DFT results

We ran optB88-vdW//rev-vdW-DF2 on (CH3)3CN adlayer/MoSi2(10-11) (hexagonal phase, Si-terminated) (lateral cell area: 1.78 nm²) (remark: not checked against measurements; the surface itself rearranges; at best metastable in rev-vdW-DF2; may be far too high, as forms that rebuild the surface were set aside) and found that its mean energy of formation per adspecies at a surface density of 5.1 nm⁻², relative to CH4(g), NH3(g) and H2(g) is 3.15 eV.